First-principles data

Crystal & Space group & Method & Result \\
\hline
orthorhombic ZrNbTi2O8 & C222 & GGA-PBE & cell length a 5.550 angstrom; lattice parameter b 10.03 angstrom; c-axis lattice parameter 5.548 angstrom; mass density 4.385 g/cm3; average nearest-neighbor distance 1.995 angstrom; minimum first-shell distance around Zr 2.067 angstrom \\
tetragonal ReMoO6 & P4mm & PET-OMat-S (machine-learned potential) & cell volume per atom 13.9 A^3/atom \\